Calculated properties

Li₂SeO₄·H₂O (P2₁), n-type carriers by r2SCAN + spin-orbit coupling -> max. power factor/τ (T = 300 K) 3.4 ×10¹⁰ W/(m K² s), max. power factor/τ (T = 600 K) 9.2 ×10¹⁰ W/(m K² s), max. power factor/τ (T = 900 K) 15 ×10¹⁰ W/(m K² s)
AlVAsO6 (P42nm), at 300 K by r2SCAN+U -> cubic anharmonic force as a percentage of the harmonic force at classical thermal displacements 11, four-phonon percentage of the total scattering rate of heat-carrying phonons 3, tunnelling contribution as a percentage of thermal conductivity 2
CuPdTeO₆ (C2/c), at 300 K by DFT-r2SCAN -> median group speed of heat-carrying modes in the direction of best heat conduction 2.6 km s⁻¹, median relaxation time τ of the heat carriers in the direction of maximum thermal conductivity 13 ps
Sm₂(CN₂)₃ (C2/m), n-type carriers by r2SCAN + spin-orbit coupling -> S at carrier concentration 1e+18 cm⁻³ and T = 300 K -595 μV/K, S at carrier concentration 1e+19 cm⁻³ and T = 300 K -397 μV/K, S at carrier concentration 1e+20 cm⁻³ and T = 300 K -204 μV/K, S at carrier concentration 1e+21 cm⁻³ and T = 300 K -40 μV/K